Calculated properties

crystal	symmetry	theory	result
ScCu6In6	Immm	r2SCAN meta-GGA	electrons per atom (filled shells, Sc 3d) 2.0; band centre from the Fermi level (filled shells, Sc 3d) -1.65 eV; electrons per atom (filled shells, Cu 3d) 9.7; band centre from the Fermi level (filled shells, Cu 3d) -3.39 eV; electrons per atom (filled shells, In 5s) 1.2; band centre from the Fermi level (filled shells, In 5s) -5.99 eV
Co7Sb2O12	C2, #5	r2SCAN+U	electrons per atom (filled shells, O 2p) 5.2; band centre from the valence band top (filled shells, O 2p) -4.25 eV
Zr2Bi	C2/m, #12	r2SCAN meta-GGA	electrons per atom (filled shells, Zr 4d) 3.1; band centre from the Fermi level (filled shells, Zr 4d) -1.68 eV; electrons per atom (filled shells, Bi 6s) 1.6; band centre from the Fermi level (filled shells, Bi 6s) -11.59 eV; electrons per atom (filled shells, Bi 6p) 3.6; band centre from the Fermi level (filled shells, Bi 6p) -3.31 eV
NaLi2InBr6	R3, #146	r2SCAN+rVV10	electrons per atom (filled shells, In 5s) 0.9; band centre from the valence band top (filled shells, In 5s) -5.37 eV; electrons per atom (filled shells, In 5p) 1.5; electrons per atom (filled shells, Br 4p) 5.5; band centre from the valence band top (filled shells, Br 4p) -1.19 eV
Cs3AcU2S9	P-3m1, #164	r2SCAN+rVV10	electrons per atom (filled shells, U 5f) 2.8; band centre from the valence band top (filled shells, U 5f) -1.54 eV; electrons per atom (filled shells, S 3p) 4.5; band centre from the valence band top (filled shells, S 3p) -1.85 eV
C13H11FeN2O9	P-1	r2SCAN+rVV10	electrons per atom (filled shells, C 2p) 2.6; band centre from the valence band top (filled shells, C 2p) -5.30 eV; electrons per atom (filled shells, O 2p) 4.8; band centre from the valence band top (filled shells, O 2p) -3.42 eV
Rh2IrGa4	Cmmm, #65	r2SCAN meta-GGA	electrons per atom (filled shells, Rh 4d) 8.4; band centre from the Fermi level (filled shells, Rh 4d) -3.06 eV; electrons per atom (filled shells, Ir 5d) 8.2; band centre from the Fermi level (filled shells, Ir 5d) -2.97 eV; electrons per atom (filled shells, Ga 4s) 1.0; band centre from the Fermi level (filled shells, Ga 4s) -7.71 eV
Ca3PdN	Pm-3m, #221	r2SCAN meta-GGA	electrons per atom (filled shells, Pd 4d) 9.7; band centre from the Fermi level (filled shells, Pd 4d) -2.47 eV; electrons per atom (filled shells, N 2p) 4.9; band centre from the Fermi level (filled shells, N 2p) -2.15 eV
C18H16N2S2	P2_1/c, #14	r2SCAN+rVV10	electrons per atom (filled shells, S 3p) 3.9; band centre from the valence band top (filled shells, S 3p) -2.60 eV
Sc3Pt3CuGe2	P-62m, #189	r2SCAN meta-GGA	electrons per atom (filled shells, Ge 4s) 1.4; band centre from the Fermi level (filled shells, Ge 4s) -9.40 eV; electrons per atom (filled shells, Ge 4p) 3.2; band centre from the Fermi level (filled shells, Ge 4p) -3.36 eV
La4Co3CrO12	P-1, #2	r2SCAN+U	electrons per atom (filled shells, La 5d) 1.1; band centre from the valence band top (filled shells, La 5d) -3.48 eV; electrons per atom (filled shells, La 4f) 0.2; band centre from the valence band top (filled shells, La 4f) -2.52 eV; electrons per atom (filled shells, Co 3d) 7.1; band centre from the valence band top (filled shells, Co 3d) -3.38 eV
Y6Ir2AuTe3	C2/m, #12	r2SCAN+rVV10	electrons per atom (filled shells, Y 4d) 2.0; band centre from the Fermi level (filled shells, Y 4d) -2.72 eV; electrons per atom (filled shells, Ir 5d) 8.2; band centre from the Fermi level (filled shells, Ir 5d) -2.54 eV; electrons per atom (filled shells, Au 5d) 9.6; band centre from the Fermi level (filled shells, Au 5d) -5.28 eV
LaCu3Ni4O12	Im-3, #204	r2SCAN+U	electrons per atom (filled shells, La 5d) 1.1; band centre from the Fermi level (filled shells, La 5d) -3.56 eV; electrons per atom (filled shells, La 4f) 0.2; band centre from the Fermi level (filled shells, La 4f) -2.32 eV; electrons per atom (filled shells, Cu 3d) 9.1; band centre from the Fermi level (filled shells, Cu 3d) -4.16 eV
Ti2Nb3Cu2	C2/m, #12	r2SCAN meta-GGA	electrons per atom (filled shells, Ti 3d) 2.9; band centre from the Fermi level (filled shells, Ti 3d) -1.44 eV; electrons per atom (filled shells, Nb 4d) 4.4; band centre from the Fermi level (filled shells, Nb 4d) -1.76 eV; electrons per atom (filled shells, Cu 3d) 9.6; band centre from the Fermi level (filled shells, Cu 3d) -3.39 eV
NbAuZn	I4mm, #107	r2SCAN meta-GGA	electrons per atom (filled shells, Nb 4d) 4.6; band centre from the Fermi level (filled shells, Nb 4d) -2.03 eV; electrons per atom (filled shells, Au 5d) 9.6; band centre from the Fermi level (filled shells, Au 5d) -5.14 eV; electrons per atom (filled shells, Zn 3d) 9.9; band centre from the Fermi level (filled shells, Zn 3d) -7.44 eV
BaBi2Ga2O7	C2, #5	r2SCAN meta-GGA	electrons per atom (filled shells, Ga 4s) 0.5; band centre from the valence band top (filled shells, Ga 4s) -5.14 eV; electrons per atom (filled shells, Ga 4p) 0.8; band centre from the valence band top (filled shells, Ga 4p) -3.01 eV; electrons per atom (filled shells, O 2p) 5.0; band centre from the valence band top (filled shells, O 2p) -1.87 eV
KAsF6	R-3m, #166	r2SCAN meta-GGA	electrons per atom (filled shells, F 2p) 5.6; band centre from the valence band top (filled shells, F 2p) -1.84 eV
RbAtCl4	I4/mcm, #140	r2SCAN+rVV10	electrons per atom (filled shells, Rb 4p) 6.0; band centre from the valence band top (filled shells, Rb 4p) -8.82 eV; electrons per atom (filled shells, At 6p) 3.8; electrons per atom (filled shells, Cl 3p) 5.5; band centre from the valence band top (filled shells, Cl 3p) -1.78 eV
CaVSeO6	P-31c, #163	r2SCAN meta-GGA	electrons per atom (filled shells, V 3d) 2.9; band centre from the valence band top (filled shells, V 3d) -3.72 eV; electrons per atom (filled shells, Se 4p) 1.4; band centre from the valence band top (filled shells, Se 4p) -7.91 eV; electrons per atom (filled shells, O 2p) 4.8; band centre from the valence band top (filled shells, O 2p) -4.11 eV
La2Pd3Ge3	Pmmn, #59	r2SCAN meta-GGA	electrons per atom (filled shells, La 5d) 2.0; band centre from the Fermi level (filled shells, La 5d) -2.40 eV; electrons per atom (filled shells, La 4f) 0.2; band centre from the Fermi level (filled shells, La 4f) -1.84 eV; electrons per atom (filled shells, Pd 4d) 9.2; band centre from the Fermi level (filled shells, Pd 4d) -3.45 eV
PdPtCuAl	Pmmm, #47	r2SCAN meta-GGA	electrons per atom (filled shells, Pd 4d) 9.4; band centre from the Fermi level (filled shells, Pd 4d) -3.57 eV; electrons per atom (filled shells, Pt 5d) 9.1; band centre from the Fermi level (filled shells, Pt 5d) -3.71 eV; electrons per atom (filled shells, Cu 3d) 9.7; band centre from the Fermi level (filled shells, Cu 3d) -2.72 eV
C8H4ClN2OTl	P21/c	r2SCAN+rVV10	electrons per atom (filled shells, O 2p) 4.4; band centre from the valence band top (filled shells, O 2p) -3.50 eV; electrons per atom (filled shells, N 2p) 3.2; band centre from the valence band top (filled shells, N 2p) -4.16 eV; electrons per atom (filled shells, H 1s) 0.7; band centre from the valence band top (filled shells, H 1s) -5.80 eV
C12H12N2O4	P-1, #2	r2SCAN+rVV10	electrons per atom (filled shells, C 2p) 2.7; band centre from the valence band top (filled shells, C 2p) -4.66 eV; electrons per atom (filled shells, H 1s) 0.6; band centre from the valence band top (filled shells, H 1s) -5.94 eV; electrons per atom (filled shells, O 2p) 4.7; band centre from the valence band top (filled shells, O 2p) -3.06 eV
Tl2Cu2SnS4	Ibam	r2SCAN meta-GGA	electrons per atom (filled shells, Tl 6s) 1.9; band centre from the valence band top (filled shells, Tl 6s) -5.20 eV; electrons per atom (filled shells, Tl 6p) 0.9; electrons per atom (filled shells, Cu 3d) 9.8; band centre from the valence band top (filled shells, Cu 3d) -1.75 eV; electrons per atom (filled shells, Sn 5s) 1.2
TiCuAu2	Pmmm, #47	r2SCAN meta-GGA	electrons per atom (filled shells, Ti 3d) 2.9; band centre from the Fermi level (filled shells, Ti 3d) -1.97 eV; electrons per atom (filled shells, Cu 3d) 9.8; band centre from the Fermi level (filled shells, Cu 3d) -2.55 eV; electrons per atom (filled shells, Au 5d) 9.6; band centre from the Fermi level (filled shells, Au 5d) -5.13 eV
C13H15ClO	P-1, #2	r2SCAN+rVV10	electrons per atom (filled shells, C 2p) 2.9; band centre from the valence band top (filled shells, C 2p) -4.58 eV; electrons per atom (filled shells, H 1s) 0.7; band centre from the valence band top (filled shells, H 1s) -5.39 eV; electrons per atom (filled shells, O 2p) 4.6; band centre from the valence band top (filled shells, O 2p) -3.03 eV
Bi4V2O11	P-1, #2	r2SCAN meta-GGA	electrons per atom (filled shells, O 2p) 4.9; band centre from the valence band top (filled shells, O 2p) -2.64 eV
Au4GaGe	P2/m	r2SCAN meta-GGA	electrons per atom (filled shells, Au 5d) 9.6; band centre from the Fermi level (filled shells, Au 5d) -4.70 eV; electrons per atom (filled shells, Ga 4s) 1.4; band centre from the Fermi level (filled shells, Ga 4s) -6.41 eV; electrons per atom (filled shells, Ga 4p) 2.3; band centre from the Fermi level (filled shells, Ga 4p) -4.12 eV
Y6InSi2Te3	C2/m, #12	r2SCAN+rVV10	electrons per atom (filled shells, Y 4d) 2.0; band centre from the Fermi level (filled shells, Y 4d) -2.29 eV; electrons per atom (filled shells, In 5s) 1.3; band centre from the Fermi level (filled shells, In 5s) -5.31 eV; electrons per atom (filled shells, In 5p) 2.4; band centre from the Fermi level (filled shells, In 5p) -1.00 eV
TlAcUO6	P-31c	r2SCAN meta-GGA	electrons per atom (filled shells, Ac 5f) 0.4; band centre from the valence band top (filled shells, Ac 5f) -1.64 eV; electrons per atom (filled shells, U 6d) 1.7; band centre from the valence band top (filled shells, U 6d) -3.04 eV; electrons per atom (filled shells, U 5f) 2.5; band centre from the valence band top (filled shells, U 5f) -1.63 eV
Li2CrSnF6	P1	r2SCAN+U	electrons per atom (filled shells, Cr 3d) 4.3; band centre from the valence band top (filled shells, Cr 3d) -1.25 eV; electrons per atom (filled shells, Sn 5s) 1.7; band centre from the valence band top (filled shells, Sn 5s) -4.53 eV; electrons per atom (filled shells, Sn 5p) 0.8; band centre from the valence band top (filled shells, Sn 5p) -5.02 eV
C4H12N2NiO6S2	P2_1/c, #14	r2SCAN+rVV10	electrons per atom (filled shells, N 2p) 4.1; band centre from the valence band top (filled shells, N 2p) -5.65 eV; electrons per atom (filled shells, H 1s) 0.6; band centre from the valence band top (filled shells, H 1s) -6.21 eV; electrons per atom (filled shells, Ni 3d) 8.3; band centre from the valence band top (filled shells, Ni 3d) -1.58 eV